rev-vdW-DF2//r2SCAN+rVV10 predicts that the removal of one surface atom as Ru(g) on Ru(0001) + 1.3 O/nm² (adsorbed on the bare surface) (surface area of 0.76 nm² per cell) (remark: not checked against measurements; an upper bound) has a ΔE_removal at the most favorable site found, with any ligands drawn from the surface of 8.81 eV.

B2GP-PLYP-D3(BJ)//ωB97X-D3(BJ) predicts that gaseous Rh(O2CH) (name: (formato)rhodium) (remark: the singlet is spin-contaminated, so the true gap may differ much) has a ΔE(triplet → singlet) excluding zero-point energy of 0.36 eV.

r2SCAN with HSE06 band edges predicts that S on O's site in wurtzite BeO (P63mc) (with the pure elements as reservoirs) (remark: not checked against measurements) has a ΔHf (EF = E_VBM + Eg/2) of 6.64 eV and a most stable charge state with the Fermi level at midgap of 0.00 e.

PBEsol on r2SCAN+rVV10 geometries gives a free-standing ZrO₂ slab (parent phase: polar orthorhombic Pca21, orientation: (111), cation layers: 2) (polarization along c, 1 F⁻ adsorbed on the positive surface and 1 O replaced by F on the negative surface per 46 Å² cell) (remark: not checked against measurements) a surface energy γ (mean of both faces, relative to the crystal and free HF and H2O at 0 K) of 0.7 J/m², a formation energy relative to bulk monoclinic P21/c and gas-phase HF and H₂O at 0 K of 584.6 meV per cation, a ΔE_bulk of the parent phase relative to the m-phase (P21/c) of 52.3 meV per cation, an energy change ΔE on adding charges to the faces of the bare film by uptake of HF and loss of H₂O (per pair, negative when favoured) of -2.428 eV and an E_vac(P+ face) − E_vac(P− face) of 0.52 eV.

r²SCAN predicts that a Zn atom (bonded to 4 O; 3.92 Å from the defect) at interstitial H (charge -1; as H on metal; nearest metals Zn at 1.6 Å, Zn at 1.8 Å, Zn at 2.3 Å, Zn at 3.1 Å and In at 3.3 Å) in amorphous In-Zn oxide (In:Zn = 1:2) (remark: such values missed their lab check; a learned potential made the glass; usually not the lowest form at this charge; includes a lasting rearrangement of the glass) has a C_Q (e²qQ/h) of ⁶⁷Zn of -22.8 MHz and a quadrupolar asymmetry parameter ηQ of 0.37.

PBEsol on HSE06 geometries predicts that a vacancy of Si next to interstitial O in β-Si3N4 (P63/m) (charge -3, spin 1/2, about Cs symmetry, nucleus: Si with 4 N at 1.62 to 1.79 Å, 4.82 Å from the atom with the most spin) (remark: the isotropic part lacks core polarization) has a ²⁹Si isotropic hyperfine coupling constant of -4.14 MHz and an anisotropic HF interaction constant b for ²⁹Si (defined by A∥ = a + 2b) of -0.61 MHz.

HSE06 on r2SCAN+rVV10 geometries predicts that Ca:Hf₀.₅Zr₀.₅O₂ in the antipolar Pbca phase, 3.12 cation% Ca, with compensating V_O on 1.56% of O sites (Zr₁₆Hf₁₅CaO₆₃ SQS supercell, one configuration, matched to the polar phase's (111) plane at +3% biaxial strain, own lowest-energy orientation) (remark: not checked against measurements) has a ΔE_HOMO relative to the polar Pca2_1 film, aligned at the anions of -0.05 eV and a conduction band minimum relative to that of the polar Pca21 film (aligned at the anions) of 0.18 eV.

ωB97M-V/SMD//B3LYP-D4 gives the first intermediate in the aqueous cleavage of the Ge-Si bond of Ge(SiH3)(OH)2-SiH3 (a cluster model of SiGe) by F⁻ (no further explicit waters, etchant at 1 mol/L, associative path; at this point: adduct) a Wiberg bond index of the Ge–Si bond to the leaving group of 0.93, an IAO net charge q(Ge) of the central atom of 0.92 e, a charge of the departing Si atom in the intrinsic atomic orbital basis of 0.40 e and a new-bond Ge–F Wiberg index of 0.28.

r2SCAN+rVV10 gives Sc,Ta-codoped polar orthorhombic HfO₂ (Pca2₁) with 6.25% Sc and 6.25% Ta on the cation sites (zero pressure, single Hf₂₈Sc₂Ta₂O₆₄ SQS realization, uniform (no nucleation or domain walls) switching via Pbcm with through-plane O displacement past the cations) a V‡ per cation site of 32.15 Å³ and a calculated E_gap (at the transition state) of 4.3 eV.

r2SCAN+rVV10 predicts that a freestanding polar orthorhombic (Pmn2_1) HfO₂ (100) slab with 8 cation layers (indexed with a = 3.4 Å, b = 5.1 Å, c = 3.8 Å, no adsorbates) (remark: not checked against measurements) has a mid-film polar off-centering as a proportion of bulk, measured along the bulk off-centering direction of 101 %, a magnitude of the cation off-centring relative to the anions, parallel to the surface, at the centre of the film of 0.318 Å and a magnitude of the cation off-centring relative to the anions, perpendicular to the surface, at the centre of the film of 0.000 Å.

harmonic transition-state theory on optB88-vdW//rev-vdW-DF2 gives the reaction H2* + Br* → HBr* + H* on Si-terminated C54-TiSi2(111) (remark: the same calculation in rev-vdW-DF2 missed its lab check on barriers; DFT didn't follow the whole path) a common logarithm of the rate constant of the forward reaction in s⁻¹ per site, at 200 °C and unit coverages of -0.2, a common logarithm of the rate constant of the forward reaction in s⁻¹ per site, at 300 °C and unit coverages of 1.4, a common logarithm of the rate constant of the forward reaction in s⁻¹ per site, at 400 °C and unit coverages of 2.6 and a log10(k_rev/s⁻¹) at 300 °C, per site at unit coverages of 10.6.

r²SCAN predicts that Ge at the Σ5 (001) twist GB in bcc Mo (substitutional at the most compressed Mo site, one solute per 0.99 nm²) (remark: this method missed its lab check) has an E_seg vs. substitutional solute in bulk Mo (E_seg < 0: segregation favored) of -0.54 eV.

ωB97X-D3(BJ) gives gaseous CF3COMe⁻ (doublet, anion of: 1,1,1-trifluoroacetone) a max. C-F bond distance of 1.413 Å.

rev-vdW-DF2//r2SCAN+rVV10 gives H2 adsorbed on a full inhibitor layer of aniline (bound by aniline → C6H6N* + ½ H2; 4.5 per nm²) on bare TiN(100) slab (A = 1.78 nm² per cell) (remark: r2SCAN+rVV10 missed its lab check on layers' densities and losses) a non-dissociative adsorption energy (negative if bound) of -0.18 eV.

LAK on r2SCAN geometries gives an O atom (bonded to 1 Ga and 3 Zn at 1.93 to 2.15 Å) in amorphous oxide of Ga and Zn in the atomic ratio 1:2 (sample 2, generated by quenching, no defect introduced) (remark: such values missed their lab check; a learned potential made the glass) a C_Q (e²qQ/h) of ¹⁷O of 1.34 MHz.

PBE0-D3(BJ)//ωB97X-D3(BJ) predicts that the gas-phase dissociative electron attachment e⁻ + BMe2(OiPr) → BMe(OiPr)⁻ + CH3 (remark: not checked against measurements) has a thermochemical threshold Eth(0 K) of 4.21 eV.

LAK on r2SCAN geometries predicts that an In atom (bonded to 5 O at 2.05 to 2.20 Å) in amorphous In-Ga-Zn oxide (In:Ga:Zn = 1:1:2) (defect-free, quenched sample 5) (remark: such values missed their lab check, which had only other elements; a learned potential made the glass) has a ¹¹⁵In NMR quadrupolar coupling parameter C_Q of 384 MHz.

r2SCAN-D4//ωB97X-D3(BJ) gives SiCl₄ + AlH₃ → SiHCl₃ + AlH₂Cl (gas-phase ligand exchange) (remark: not checked against measurements) a singlet TS enthalpy at 298 K with respect to the isolated reactants (step 2 of 2) of -3.6 kJ/mol.

r2SCAN+rVV10 with HSE06 band edges gives a substitutional vanadium impurity at the Ge site in cristobalite-like GeSe₂ (I-42d, No. 122) (each chemical potential set to the energy per atom of the pure element) (remark: not checked against measurements) a ΔHf (EF = E_VBM + Eg/2) of -0.83 eV and a most stable charge state with the Fermi level at midgap of 0.00 e.

RPBE//rev-vdW-DF2 gives CH3NNH adsorbed on Pt(111) (remark: the same calculation in rev-vdW-DF2 missed its lab check on binding energies) an adsorption Gibbs free energy ΔG_ads(T, p) at T = 200 °C and p = 10 Pa, harmonic approximation of 0.71 eV, an adsorption Gibbs free energy ΔG_ads(T, p) at T = 300 °C and p = 10 Pa, harmonic approximation of 0.97 eV and an adsorption Gibbs free energy ΔG_ads(T, p) at T = 400 °C and p = 10 Pa, harmonic approximation of 1.23 eV.

scalar-relativistic PBE0 predicts that an isolated pair of neutral Ar and W atoms (lowest electronic state found, relative to the separate atoms) (remark: not checked against measurements) has a pair interaction energy at an interatomic distance of 0.3 Å of 7714.8 eV, a pair interaction energy at an interatomic distance of 0.35 Å of 5155.4 eV, a pair interaction energy at an interatomic distance of 0.4 Å of 3558.6 eV, a pair interaction energy at an interatomic distance of 0.45 Å of 2500.3 eV, a pair interaction energy at an interatomic distance of 0.5 Å of 1793.0 eV and a pair interaction energy at an interatomic distance of 0.6 Å of 989.6 eV.

PBEsol ΔSCF on r2SCAN+rVV10 geometries predicts that a surface Al atom (bonded to 3 O, and to C and Al of the adsorbate; 0.4 Å above the adsorbate-free surface's top heavy atom) beside intact adsorbed AlEt3 on Al₂O₃(0001) (α phase, clean surface) (coverage = 0.73/nm2) (remark: its lab check passed, but had no case like this; its calibration, in a metal, may not carry over; at best metastable, as a reacted form is lower) has an Al 2p3/2 binding energy (referenced to the vacuum level of the adsorbate-free surface, calibrated to one measured line) of 77.98 eV.

transition-state theory on rev-vdW-DF2//r2SCAN+rVV10 gives the reaction [C4H9O3P]H* + HfCp2Me2 → [C4H9O3P]Hf(C5H5)2Me* + CH4 (HfCp2Me2 = bis(cyclopentadienyl)dimethylhafnium) at a full inhibitor layer of butylphosphonic acid (bound by BuPO3H2 + OH* → PC4H10O3* + H2O; 3.4 per nm²), less one molecule per cell, on amorphous SiO₂ with 4.1×10¹⁴ OH/cm² (10 Pa gas pressure, 1.45 nm² cell) (remark: not checked against measurements; one patch of a glass that a learned potential made; the slab has a lower form; with estimated vibrations) an activation energy of the reaction from the adsorbed state, from the local Arrhenius slope at 250 °C of 0.70 eV, a log k (base 10, k in s⁻¹) for the surface reaction from the adsorbed state at 250 °C of 4.9, a lg(k_rev/s⁻¹), T = 250 °C of -15.4, an EA (Arrhenius) for volatile product desorption at 250 °C of 0.15 eV, a log10 k_des (k_des in s⁻¹) for the gaseous product at 250 °C of 11.1 and a log10 of the fraction of impinging molecules that react at 250 °C of -6.6.

r2SCAN-D4//ωB97X-D3(BJ) predicts that the GaCl(OH)⁺ + OH + 2e⁻ channel in electron ionization of gas-phase GaCl(OH)₂ (remark: not checked against measurements) has a thermochemical threshold Eth(0 K) of 12.23 eV.